r2SCAN+rVV10 run on InAlS3 (P21/m, no. 11) finished: electron effective mass parallel to the layers = 0.59 m0, n-type DOS effective mass = 1.1 m0, conduction band effective density of states N_c at 300 K = 2.9e+19 cm⁻³, energy distance from the lowest conduction band to the next = 0.23 eV, hole effective mass m_h* = 1.9 m0, in-plane hole effective mass m*_h,∥ = 3.8 m0